Simulation summary

Within DFT (r2SCAN), CaNb2O6 (P42/mnm) (-3.6% biaxial strain in the (001) plane) is found to have a hole eff. mass (directional harmonic avg.) of 2.211 m_0 and a mean in-plane normal stress in the tension-positive convention of -12.51 GPa.
orthorhombic Nb₂CN (#74) ([100] axis strained uniaxially by -0.5%) was studied in PET-OMat-S (machine-learned potential), where its strain energy E_s equals 0.460 meV atom⁻¹ and its uniaxial stress σ (positive in tension) equals -2.682 GPa.
Within DFT (PBEsol), tetragonal Pd₂BaCSe (#99) ((100) biaxial strain, ε = -1%) is found to have a cell volume per atom of 18.6 Å3/atom.
Within DFT (PBE), TaNbMo2P4 (Imm2) (+1.6% biaxial strain in the (100) plane) is found to have a density of states within about 0.2 eV of the Fermi energy of 0.506 states/eV per atom, a strain energy E_s of 9.362 meV atom⁻¹ and a mean in-plane normal stress in the tension-positive convention of 6.246 GPa.
monoclinic Ti₃HfSi₄ (#11) ([100] axis strained uniaxially by -1.5%) was studied in DFT (PBE), where its cell volume per atom equals 15.4 Å3/atom.
Measurements on unstrained SnCs2Br3I3 (cubic, Fm-3m) find a band gap of 1.43 eV. Within hybrid DFT (HSE06), orthorhombic SnCs₂Br₃I₃ (#42) ((001) biaxial strain, ε = +1.5%) is found to have a calculated minimum direct energy gap of 1.423 eV.
TaV2N3 (P-6m2) was studied in rev-vdW-DF2, where its cell volume per atom equals 9.4 Å3/atom.
Within DFT (PBE), CoAg (P-3m1) is found to have a density of states within about 0.2 eV of the Fermi energy of 0.611 states/eV per atom, an average Fermi velocity of 4.653 10⁵ m/s, a near-E_F spin polarization of -51.34 %, a largest single-site spin moment (m_max) of 1.738 Bohr magnetons, a directionally averaged bare plasma frequency of 6.365 eV and a ħω_p,ab of 6.671 eV.